Formula  Space group  Method  Result  experiment
Ca2MnSbO6  P21/m  r²SCAN  maximum local magnetic moment 3.26 μB; magnetisation μ0M 0.00 T; energy change from FM to the most stable non-FM ordering -8 meV per magnetic atom  -
hexagonal MnOs3  P-6m2, hexagonal  r²SCAN  volume per atom 14.0 A^3/atom  -
orthorhombic CuSiO2F2  Cmcm, orthorhombic  r²SCAN  maximum local magnetic moment 0.71 μB; magnetisation μ0M 0.00 T; energy change from FM to the most stable non-FM ordering -15 meV per magnetic atom  -
tetragonal BaCdCl4  I41/a, tetragonal  r2SCAN+rVV10  net spin moment 0.00 Bohr magnetons per atom  -
tetragonal Pb2ThTiO6  P4mm, tetragonal  r2SCANh  heat of formation -2.65 eV atom⁻¹  -
trigonal AgBiSe2 (silver bismuth diselenide)  P3m1, trigonal  r2SCAN+rVV10  heat of formation -0.30 eV atom⁻¹  AgBiSe2 (P-3m1): formation enthalpy = -94.1 kJ/mol (298 K, EMF)
tetragonal YHfAs  I4/mmm, tetragonal  r²SCAN  heat of formation -1.03 eV atom⁻¹  -
KLuCdF6  P-3  r²SCAN  heat of formation -3.45 eV atom⁻¹  -
ZnAl2TiN4  P3m1  r²SCAN  heat of formation -1.32 eV atom⁻¹  -
Fe2Ga3  P4/m  r²SCAN  net spin moment 0.76 Bohr magnetons per atom  -
tetragonal KNa2BN2  I4/mmm, tetragonal  r2SCANh  heat of formation -0.65 eV atom⁻¹  -
NiCoAlO4  Imma  r2SCAN+U  bulk modulus K 217 GPa  -